Within ωB97M-V/SMD//B3LYP-D4, Mo–O bond cleavage in MoO$_2$(OH)-OMoO$_2$OH (a cluster model of MoO$_3$) by F⁻ in aqueous solution (microsolvated by 3 extra waters, 1 mol/L etchant, metal binds the entering ligand first) (remark: this method missed its lab check; the vibrations don't confirm a saddle; includes the metal's uptake of water; the metal may hold too few waters; forms with a further bridge, which can be much lower, were left out) is found to have a Gibbs energy of the second transition state relative to the separated reactants (Mo-O breaks, 25 °C) of -2.3 kJ/mol.
the aqueous cleavage of the Si-O bond of Si(OH)-O at a corner of the cube Si8O12, whose other corners bear H (a cluster model of SiO2) by HF with H3O⁺ (microsolvated by 3 additional H2O, c(preassociated etchant) = 1 mol/L, associative path) was studied in LC-ωPBE-D3(BJ)/SMD//B3LYP-D4 (remark: this method missed its lab check; in ωB97M-V/SMD it lies below a neighboring minimum, so is no barrier from that side), where its Gibbs energy of the second transition state relative to the separated reactants (H transfer, 25 °C) equals 40.9 kJ/mol.
the aqueous cleavage of the Hf-O bond of Hf(OH)3-OHf(OH)3 (a cluster model of HfO2) by H2SO4 (3 further explicit waters, etchant at 1 mol/L, its parts already together, a path on which the metal first binds the new group) was studied in ωB97M-V/SMD//B3LYP-D4 (remark: this method missed its lab check; in ωB97M-V/SMD it lies below a neighboring minimum, so is no barrier from that side; includes the metal's uptake of water; the metal may hold too few waters; forms with a further bridge, which can be much lower, were left out), where its Gibbs energy of the second transition state relative to the separated reactants (H transfer, 25 °C) equals -144.9 kJ/mol.
Within ωB97M-V/C-PCM//B3LYP-D4, the aqueous cleavage of the Si-O bond of Si(OH)2F-OSiH3 (a cluster model of SiO2) by water (helped by NH4⁺) (1 M etchant, 3 more waters treated explicitly, associative channel) (remark: this method missed its lab check; in ωB97M-V/SMD it lies below a neighboring minimum, so is no barrier from that side) is found to have a Gibbs energy of the second transition state relative to the separated reactants (H transfer, 25 °C) of 61.7 kJ/mol and a Gibbs energy of the third transition state relative to the separated reactants (H transfer, 25 °C) of 59.2 kJ/mol.
Within ωB97M-V/SMD//B3LYP-D4, the aqueous oxidation of the Ge-Si bond of Ge(SiH3)(OH)2-SiH3 (a cluster model of SiGe) by HO2⁻ (1 further explicit water, etchant at 1 mol/L, multistep oxidation) (remark: this method missed its lab check; no saddle was found, so a constrained structure stands in for it; with so few waters the separated reactants lie too high, so the etchant seems too reactive) is found to have a Gibbs energy of the second transition state relative to the separated reactants (Ge-Si breaks, 25 °C) of -11.3 kJ/mol.
Within ωB97M-V/C-PCM//B3LYP-D4, Ga–N bond oxidation in GaCl$_2$(H$_2$O)-NH$_2$ (GaN cluster model) by aqueous H$_2$O$_2$ (multistep oxidation in 1 M etchant with 3 extra explicit solvent waters) (remark: this method missed its lab check; probably too high, as this functional overestimates saddles with a long O-O bond; includes the metal's uptake of water; the metal may hold too few waters) is found to have a Gibbs energy of the second transition state relative to the separated reactants (Ga-O forms, N-O forms, Ga-N breaks and O-O breaks, 25 °C) of 161.5 kJ/mol.
Within LC-ωPBE-D3(BJ)/SMD//B3LYP-D4, the aqueous cleavage of the Zn-O bond of Zn(OH)(H2O)2-OSn(OH)3 (a cluster model of an oxide of In, Ga, Zn or Sn, such as IGZO or ITO) by oxalic acid (microsolvated by 3 extra waters, 1 mol/L etchant, metal binds the entering ligand first) (remark: this method missed its lab check; the vibrations don't confirm a saddle; includes the metal's uptake of water; the metal may hold too few waters; forms with a further bridge, which can be much lower, were left out) is found to have a Gibbs energy of the second transition state relative to the separated reactants (Zn-O forms, 25 °C) of -98.1 kJ/mol.
the aqueous cleavage of the Sb-O bond of Sb(OH)2-OSb(OH)2 (a cluster model of the native oxide of a III-V compound of Sb) by H3PO4 (3 further explicit waters, etchant at 1 mol/L, associative path) was studied in ωB97M-V/C-PCM//B3LYP-D4 (remark: this method missed its lab check; no saddle was found, so a constrained structure stands in for it), where its Gibbs energy of the second transition state relative to the separated reactants (Sb-O breaks, 25 °C) equals 18.6 kJ/mol.
Within ωB97M-V/SMD//B3LYP-D4, the aqueous cleavage of the Si-Sb bond of SiH2(OH)-SbH2 (a cluster model of antimony-doped silicon) by OH⁻ (1 M etchant, 3 more waters treated explicitly, associative channel) (remark: this method missed its lab check; in ωB97M-V/SMD it lies below a neighboring minimum, so is no barrier from that side) is found to have a Gibbs energy of the second transition state relative to the separated reactants (Si-Sb breaks, 25 °C) of -4.8 kJ/mol.
Within DLPNO-CCSD(T)/CBS//B3LYP-D4 plus ωB97M-V/SMD solvation, the aqueous cleavage of the Si-Si bond of Si(BH3⁻)(SiH3)(OH)-SiH3 (a cluster model of silicon with boron) by water (3 further explicit waters, in pure water, direct path with no adduct) (remark: this method missed its lab check; in ωB97M-V/SMD it lies below a neighboring minimum, so is no barrier from that side) is found to have a Gibbs energy of the second transition state relative to the separated reactants (2 H transfers, 25 °C) of 101.8 kJ/mol.
Within PBE0-D3(BJ)/SMD//B3LYP-D4, the breaking of the silicon–oxygen bond of Si(OSiH$_3$)$_3$-OH, a cluster mimicking SiO$_2$, by the F⁻ anion with the NH$_4$⁺ cation in water (microsolvated by 3 additional H2O, c(preassociated etchant) = 1 mol/L, associative path) (remark: this method missed its lab check; in ωB97M-V/SMD it lies below a neighboring minimum, so is no barrier from that side; a structure keeps a stray imaginary mode) is found to have a Gibbs energy of the second transition state relative to the separated reactants (H transfer, 25 °C) of 47.2 kJ/mol.
the aqueous cleavage of the Si-N bond of Si(CH3)3-NHSiH3 (a cluster model of SiCN) by acid hydrolysis with H3O⁺ (3 further explicit waters, etchant at 1 mol/L, associative path) was studied in ωB97M-V/C-PCM//B3LYP-D4 (remark: this method missed its lab check; in ωB97M-V/SMD it lies below a neighboring minimum, so is no barrier from that side), where its Gibbs energy of the second transition state relative to the separated reactants (Si-N breaks, 25 °C) equals 23.9 kJ/mol.
Within PBE0-D3(BJ)/SMD//B3LYP-D4, Hf–N bond scission by H$_3$PO$_4$(aq) in the Hf(OH)$_3$-NHHf(OH)$_3$ cluster model of an oxidized Hf nitride surface (microsolvated by 3 extra waters, 1 mol/L etchant, metal binds the entering ligand first) (remark: this method missed its lab check; no saddle was found, so a constrained structure stands in for it; includes the metal's uptake of water; the metal may hold too few waters; forms with a further bridge, which can be much lower, were left out) is found to have a Gibbs energy of the second transition state relative to the separated reactants (Hf-N breaks, 25 °C) of -122.7 kJ/mol.
Within PBE0-D3(BJ)/SMD//B3LYP-D4, the aqueous cleavage of the Si-O bond of Si(OSi(OH)3)F2-OSi(OH)3 (a cluster model of SiO2) by HF with H3O⁺ (microsolvated by 3 additional H2O, c(preassociated etchant) = 1 mol/L, associative path) (remark: this method missed its lab check; in ωB97M-V/SMD it lies below a neighboring minimum, so is no barrier from that side) is found to have a Gibbs energy of the second transition state relative to the separated reactants (H transfer, 25 °C) of 36.6 kJ/mol and a Gibbs energy of the third transition state relative to the separated reactants (Si-O breaks, 25 °C) of 38.5 kJ/mol.
Within DLPNO-CCSD(T)/CBS//B3LYP-D4 plus ωB97M-V/SMD solvation, aqueous Si-O scission with HF$_2$⁻ as the etching species (Si(OH)$_2$F-OSi(OH)$_3$ cluster for SiO$_2$) (1 M etchant, 3 more waters treated explicitly, associative channel) (remark: this method missed its lab check; in ωB97M-V/SMD it lies below a neighboring minimum, so is no barrier from that side) is found to have a Gibbs energy of the second transition state relative to the separated reactants (H transfer, 25 °C) of 20.8 kJ/mol.
Within PBE0-D3(BJ)/SMD//B3LYP-D4, aqueous-phase Si–N bond cleavage by H2O in the silicon nitride model cluster Si(NHSiH$_3$)$_3$-NH$_2$ (+3 explicit H2O, pure H2O, associative) (remark: this method missed its lab check; in ωB97M-V/SMD it lies below a neighboring minimum, so is no barrier from that side) is found to have a Gibbs energy of the second transition state relative to the separated reactants (Si-N breaks, 25 °C) of 6.9 kJ/mol.